Computed values

SOGGA11-X gives Mg2Zn2S2TeSe (Pm, monoclinic) a calculated E_gap of 3.88 eV.
HSE06 predicts that In3Ga2BP6 (P3m1, trigonal) (on the lattice of In3Ga2BAs6) has a calculated E_gap of 0.43 eV.